Pt$_{3}$Mg (I4/mmm) | r2SCAN meta-GGA | density of states within about 0.4 eV of the Fermi level 0.662 states/eV per atom
MnCuIn$_{2}$S$_{4}$ (I$\bar{4}$2m), Tl on the In site (Tl$_\text{In}$), 1 in 8 | r2SCAN meta-GGA (remark: doubtful: the cells may differ in a second way, such as a distortion that only some of them made, so their differences needn't come from the stated change) | density of states within about 0.4 eV of the Fermi level 0.196 states/eV per atom | spin polarisation near the Fermi level -30.21 % | net spin moment of the cell 19.05 μB